First-principles data

| formula | symmetry | system | method | work function [eV] |
|---|---|---|---|---|
| LuPtAl | Pnma | (100) surface, 10.0 Å film | r2SCAN+SOC | 2.98 |